{"formula": "glassy Ge13Sb15Te48Se24", "xc": "r2SCAN+rVV10", "remark": "a learned potential made the glass; this method failed its lab check; its conductivities tend to be low", "AF thermal conductivity at 100 K [W/(m·K)]": 0.125, "AF thermal conductivity at 150 K [W/(m·K)]": 0.130, "AF thermal conductivity at 200 K [W/(m·K)]": 0.132, "AF thermal conductivity at 250 K [W/(m·K)]": 0.133, "AF thermal conductivity at 400 K [W/(m·K)]": 0.134, "AF thermal conductivity at 500 K [W/(m·K)]": 0.134}
{"formula": "glassy (HfO2)0.9(ZrO2)0.1", "xc": "r2SCAN+rVV10", "remark": "a learned potential made the glass; this method failed its lab check; its conductivities tend to be low", "AF thermal conductivity at 100 K [W/(m·K)]": 0.425, "AF thermal conductivity at 150 K [W/(m·K)]": 0.592, "AF thermal conductivity at 200 K [W/(m·K)]": 0.721, "AF thermal conductivity at 250 K [W/(m·K)]": 0.815, "AF thermal conductivity at 400 K [W/(m·K)]": 0.968, "AF thermal conductivity at 500 K [W/(m·K)]": 1.02}
{"formula": "glassy (Al2O3)0.6(La2O3)0.4", "xc": "r2SCAN+rVV10", "remark": "a learned potential made the glass; this method failed its lab check; its conductivities tend to be low", "AF thermal conductivity at 600 K [W/(m·K)]": 0.985}
{"formula": "glassy Si16C58N14H12 (at.%, density 2.920 g/cm³)", "xc": "r2SCAN+rVV10", "remark": "a learned potential made the glass; the glass is under strong stress; the alloy has partly unmixed; this method failed its lab check; its conductivities tend to be low", "AF thermal conductivity at 100 K [W/(m·K)]": 0.441, "AF thermal conductivity at 150 K [W/(m·K)]": 0.763, "AF thermal conductivity at 200 K [W/(m·K)]": 1.04, "AF thermal conductivity at 250 K [W/(m·K)]": 1.27, "AF thermal conductivity at 400 K [W/(m·K)]": 1.71, "AF thermal conductivity at 500 K [W/(m·K)]": 1.87}
{"formula": "glassy (SnO2)0.642(In2O3)0.235(ZnO)0.123", "xc": "r2SCAN+rVV10", "remark": "a learned potential made the glass; this method failed its lab check; its conductivities tend to be low", "AF thermal conductivity at 600 K [W/(m·K)]": 0.924}
{"formula": "amorphous Hf57Ti23La20 oxide", "xc": "r2SCAN+rVV10", "remark": "a learned potential made the glass; this method failed its lab check; its conductivities tend to be low", "AF thermal conductivity at 600 K [W/(m·K)]": 0.947}
{"formula": "glassy (ZrO2)0.69(SiO2)0.25(HfO2)0.06", "xc": "r2SCAN+rVV10", "remark": "a learned potential made the glass; this method failed its lab check; its conductivities tend to be low", "AF thermal conductivity at 100 K [W/(m·K)]": 0.441, "AF thermal conductivity at 150 K [W/(m·K)]": 0.626, "AF thermal conductivity at 200 K [W/(m·K)]": 0.758, "AF thermal conductivity at 250 K [W/(m·K)]": 0.852, "AF thermal conductivity at 400 K [W/(m·K)]": 1.00, "AF thermal conductivity at 500 K [W/(m·K)]": 1.05}
{"formula": "amorphous Hf58Zr42 oxide", "xc": "r2SCAN+rVV10", "remark": "a learned potential made the glass; this method failed its lab check; its conductivities tend to be low", "AF thermal conductivity at 100 K [W/(m·K)]": 0.434, "AF thermal conductivity at 150 K [W/(m·K)]": 0.610, "AF thermal conductivity at 200 K [W/(m·K)]": 0.743, "AF thermal conductivity at 250 K [W/(m·K)]": 0.838, "AF thermal conductivity at 400 K [W/(m·K)]": 0.990, "AF thermal conductivity at 500 K [W/(m·K)]": 1.04}